tetragonal (P42/nmc) HfO2 with Ti on 6.25% of the cation sites, clamped to the polar phase's (001) plane at 0% biaxial strain, in its own lowest orientation, one quasi-random Hf30Ti2O64 cell by r²SCAN+rVV10 (remark: the tetragonal cell is distorted, and is tetragonal only on average) → average Bader charge of Ti 2.35 e, average Bader charge of Hf 2.73 e, average Bader charge of O -1.35 e
polar orthorhombic (Pca21) ZrO2 with Ti on 6.25% of the cation sites, clamped to the polar phase's (111) plane at +1% biaxial strain, in its own lowest orientation, one quasi-random Zr30Ti2O64 cell by r²SCAN+rVV10 → average Bader charge of Ti 2.35 e, average Bader charge of Zr 2.69 e, average Bader charge of O -1.33 e